Crystal	Space group	System	Theory	Remark	Result
A-type La2O3	-	vacancy–hafnium complex (V_{O}–Hf_{La}), most stable geometry for each charge state	DFT (r2SCAN)	not checked against measurements	ΔV_rel (q = +2, EF = EV) -7.8 Å3; charge-state +2 relaxation volume, Fermi level pinned to the conduction band edge -7.2 Å3
cubic BN	F-43m	N-site B at a perfect (undissociated) screw dislocation, b = 1/2⟨110⟩, ξ ∥ ⟨110⟩, lowest-energy core among those found, 10.2 Å of line per defect	HSE06 on r2SCAN geometries	the same calculation in r2SCAN missed its lab check in Si	binding energy to the dislocation (positive = attractive) at a Fermi level 1.71 eV above the VBM 3.94 eV; binding energy to the dislocation (positive = attractive) at a Fermi level 4.51 eV above the VBM 1.82 eV
(101)-oriented alpha-cristobalite SiO2 with a silanol number of 4.9 OH/nm2 (all single silanols)	-	reaction O-H* + SiMe4 → O-SiMe3* + CH4 (first ligand exchange), periodic cell with a 1.63 nm² cross section	transition-state theory on rev-vdW-DF2//r2SCAN+rVV10	r2SCAN+rVV10 missed its lab check on barriers	log10(kf/s⁻¹) at 300 °C starting from the adsorbed pre-reaction complex -3.4; log10(kf/s⁻¹) at 400 °C starting from the adsorbed pre-reaction complex -1.2
Ge on Si's site near the interface of SiO2 on Si0.75Ge0.25(001) strained to Si	-	5.5 Å into the amorphous SiO2 from interface 2, at a site bonded to 4 O, Fermi level at the VBM of Si0.75Ge0.25, against Ge and Si	hybrid DFT (HSE06)	one site in one model; not checked against measurements	formation energy (q = 0) 3.72 eV
the reaction Zr(N(CH3)2)2* + H* → Zr(N(CH3)2)* + HN(CH3)2* on Al-terminated D023-ZrAl3(110)	-	-	optB88-vdW//rev-vdW-DF2	this method puts whole depositions too far uphill	reaction energy relative to isolated adsorbed species, without coadsorbate interactions 0.70 eV
a-InGaZnO (In:Ga:Zn = 2:1:2)	-	Zn atom (bonded to 4 O; 3.15 Å from the defect) at an O vacancy (charge +2; the missing O was bonded to 1 In and 3 Zn; nearest metals Zn at 1.9 Å, Zn at 2.4 Å, Zn at 2.4 Å, In at 2.6 Å and Zn at 3.1 Å)	DFT (r2SCAN)	not checked against measurements; a learned potential made the glass; without the cell's charged background, about 0.2 eV higher per unit of positive charge; with the core hole its sign may differ	initial-state Zn 1s binding energy relative to the average for zinc in the defect-free film -0.38 eV; initial-state Zn 1s core-level shift (CLS) from the same atom's binding energy in the pristine structure -0.23 eV
a shorted capacitor of polar (Pca21) Hf0.5Zr0.5O2 (111) between Ru(0001) electrodes	-	6 cation planes thick, ordered alloy, hcp Ru strained to fit the film, abrupt single-domain model, polarization counted from cubic fluorite, with Sr in place of all the outermost cations and 1 O removed for each outermost cation at its top interface, polarized toward the top interface, at the interface that the polarization points away from	r2SCAN+rVV10	not checked against measurements	Hf(film)–Ru(electrode) contacts per unit interface area 15.5 per nm²; shortest contact distance between film Hf and electrode Ru atoms 3.00 Å; average length of interfacial contacts between Hf atoms of the film and Ru atoms of the electrode 3.43 Å
a layer of atomic N on the Rh(100) surface	-	5.2 N atoms/nm²	rev-vdW-DF2	this method missed its lab check on pure metals	layer adsorption energy per N atom, referenced to NH3(g) minus 3/2 H2(g), exothermic negative 0.30 eV
reaction H2O* + O* → 2 OH* on Si-terminated HfSi(210) (axes b < c < a)	-	-	harmonic transition-state theory on optB88-vdW//rev-vdW-DF2	the same calculation in rev-vdW-DF2 missed its lab check on barriers	log10 k_fwd (s⁻¹ per site, unit coverages) at 200 °C 8.3; log10 k_fwd (s⁻¹ per site, unit coverages) at 300 °C 8.9; log10 k_fwd (s⁻¹ per site, unit coverages) at 400 °C 9.4; log10 of the backward rate constant in site⁻¹ s⁻¹ at 300 °C and unit coverages 8.2
Pt on Ta's site in amorphous Ni50Ta50	-	mean over sites	RPBE on r2SCAN geometries	the same calculation in r2SCAN missed its lab check; a learned potential made the glass; only 2 sites gave a value; sites were chosen for an easy hop of the host's atom	ΔQ relative to Ta self-diffusion (ΔEm − Eb, vacancy mechanism, Eb > 0 for attraction) 0.59 eV
six-coordinate site of α-AlF3(01-12)	-	ligand transfer F* + HBr → Br* + HF, which hands Br to a top Al atom (originally bonded to 6 F), lateral cell area of 1.92 nm²	r2SCAN+rVV10	-	ΔE_ZPE for the barrier measured from the adsorbed state 0.06 eV; zero-point vibrational energy correction to the TS energy, with separated reactants as the zero of energy 0.11 eV; ZPE correction to the adsorption energy before reaction 0.05 eV; difference in zero-point vibrational energy between the separated products and the separated reactants 0.04 eV
cubic Al2Au	Fm-3m	V_Au–Br complex	PBEsol on rescaled r2SCAN geometries	not checked against measurements; the lowest interstitial has a host atom off its site, which may take a high barrier to reach; in the undisturbed crystal it would dissolve less, bind to vacancies much more strongly and perhaps move faster	log10 of the vacancy concentration per host atom required to trap 50% of the Br at 100 °C -39.1; log10 of the vacancy concentration per host atom required to trap 50% of the Br at 400 °C -21.8; log10 of the vacancy concentration per host atom required to trap 50% of the Br at 800 °C -13.8
GaN	-	vacancy–iron complex (V_{Ga}–Fe_{Ga}), spin state with total moment 5 μB for defect charge -1 and 6 μB for defect charge -2	HISS	may be a broken-symmetry spin state; the spin is unsure	generalized coordinate change ΔQ, charge states -1/-2 1.38 amu^½ Å; largest single-atom relaxation between charge states -1 and -2 0.09 Å
a-InGaZnO (In:Ga:Zn = 3:2:1)	-	H atom (of a hydroxyl; nearest O at 1.002 and 1.54 Å; its O has Ga at 1.90 Å (which has 5 O), Zn at 1.95 Å (4 O), In at 2.65 Å (6 O)) at interstitial H (charge -1; as a hydroxyl; nearest metals Ga at 2.4 Å, Ga at 2.5 Å, Zn at 2.5 Å, In at 2.7 Å and In at 2.7 Å)	DFT (r2SCAN)	such values missed their lab check, which had only other elements; a learned potential made the glass; it may ionize in a larger cell; metals trap two of the electrons, and in HSE06 such forms are almost never as stable as charge +1	²H NMR quadrupolar coupling parameter C_Q 0.178 MHz; ηQ 0.12
diamond-structure Si (Fd-3m) in which S replaces 1.56% of the atoms (N_S = 7.7×10²⁰ cm⁻³)	-	periodic dopants in charge state q = 0, undoped lattice parameters from r2SCAN, w/o SOC	DFT (r2SCAN)	not checked against measurements; its carriers are neither clearly free nor bound; the conduction band edge is ill-defined	change in energy on doping of the lowest level arising from the conduction band edge splitting -0.227 eV; lowest-sublevel spectral weight of the split conduction band minimum (CBM) 57 %; conduction band edge shift ΔEc on doping (second-lowest split level) 0.028 eV; spectral weight of the second-lowest level of the split conduction band edge 18 %; dopant-induced energy shift of the third-lowest level arising from conduction-band-edge splitting 0.292 eV; spectral weight of the third-lowest CBM-derived level 22 %
amorphous InZnO_x (In/Zn = 5/1)	-	In atom (bonded to 5 O; 1.90 Å from the defect) at an O vacancy (charge +2; the missing O was bonded to 3 In; nearest metals In at 1.9 Å, In at 2.0 Å, In at 2.2 Å, In at 3.7 Å and In at 3.9 Å)	DFT (r2SCAN)	such values missed their lab check, which had only other elements; a learned potential made the glass	¹¹⁵In quadrupole coupling C_Q (eQV_zz/h) -192 MHz; ηQ 0.76